When the gas-phase formation of RuO(SiHCl<sub>2</sub>)F<sub>3</sub> and HF from RuOF<sub>4</sub> and SiH<sub>2</sub>Cl<sub>2</sub> by silylation is calculated with ωB97X-D3(BJ) (remark: a species has a lower, rearranged form), the reaction entropy at 298 K and 1 bar is -2.6 J/(mol K) and the zero-point contribution to the reaction enthalpy is -2.7 kJ/mol.

When a Hf-on-Al substitution complexed with an Al monovacancy in aluminium nitride (charge +1, spin 3/2, about Cs symmetry, nucleus: Al with 4 N at 1.87 to 1.88 Å, 1.88 Å from the atom with the most spin, mean of 2 alike) is calculated with DD-PBE0 on HSE06 geometries (remark: the ground state is unsure; the isotropic part lacks core polarization), the isotropic ²⁷Al hyperfine coupling a is -9.67 MHz and the axial ²⁷Al hyperfine coupling b (A∥ = a + 2b) is 0.36 MHz.